Within r²SCAN+rVV10, the reaction O-H* + Ta(NtBu)(NMe2)3 → O-Ta(NtBu)(NMe2)2* + HNMe2 (first ligand exchange) on hydroxylated Al2O3(0001) of the α phase, with 15.3 bridging OH groups per nm² (1.37 nm² supercell) (remark: other bonds change too) is found to have a length of the new tantalum–oxygen bond in the reaction product of 1.93 Å.
Within r²SCAN+rVV10, the reaction O-H* + O-TaCl4* → (O)2TaCl3* + HCl (later ligand exchange; following O-H* + TaCl5 → O-TaCl4* + HCl; the grafted Ta is bonded to one O of the surface; one surface proton has also moved) on amorphous Ta2O5 with 4.7 OH per nm² (1.27 nm² cell) (remark: may be largely strain; one patch of a glass that a learned potential made) is found to have a r(Ta-O), bond formed, in the product geometry of 1.94 Å.